First-principles data

With PET-OMAD, on a structure that it relaxed and DFT didn't, we obtain for BaLi2Cl4 in I422 (partner: Li(001)) a work of adhesion to Li(001) by a learned potential, on a structure that it relaxed and DFT didn't of 0.25 J/m², a wetting ratio with Li(001) by a learned potential, on a structure that it relaxed and DFT didn't of 0.30 and an energy of the interface with Li(001) by a learned potential, on a structure that it relaxed and DFT didn't of 0.32 J/m².